Simulation summary

When Hf on Al's site next to Ti on Al's site in wurtzite AlN (space group P63mc) (charge 0, spin 1, about C1 symmetry, nucleus: N with 3 Al at 1.88 to 1.90 Å and 1 Hf at 2.09 Å, 4.8 Å from the atom with the most spin) is calculated with HSE06, the smallest-magnitude principal value of the ¹⁴N hyperfine tensor is 2.39 MHz, the intermediate-magnitude principal value of the ¹⁴N hyperfine tensor is 2.58 MHz, the A(¹⁴N) principal value (largest in magnitude) is 4.27 MHz and the part of the ¹⁴N hyperfine constant a_iso due to core-electron spin polarization is -0.49 MHz.
We ran HSE06 on the vacancy-Sc pair (V_Ga–Sc_Ga) in GaN (charge -1, spin 1, about Cs symmetry, nucleus: N with 2 Ga at 1.85 Å and 1 Sc at 1.97 Å, 3.4 Å from the atom with the most spin) and found that its smallest-magnitude principal value of the ¹⁴N hyperfine tensor is 2.08 MHz, its intermediate-magnitude principal value of the ¹⁴N hyperfine tensor is 2.43 MHz, its A(¹⁴N) principal value (largest in magnitude) is 7.70 MHz and its part of the ¹⁴N hyperfine constant a_iso due to core-electron spin polarization is -1.92 MHz.
When a Fe dopant on a B site (Fe_B) in c-BN (charge -1, spin 2, about D2d symmetry, nucleus: N with 4 B at 1.56 to 1.59 Å, 3.0 Å from the atom with the most spin, mean of 8 alike) is calculated with HSE06, the smallest-magnitude principal value of the ¹⁴N hyperfine tensor is 0.12 MHz, the intermediate-magnitude principal value of the ¹⁴N hyperfine tensor is 0.17 MHz, the A(¹⁴N) principal value (largest in magnitude) is 0.78 MHz and the part of the ¹⁴N hyperfine constant a_iso due to core-electron spin polarization is -0.06 MHz.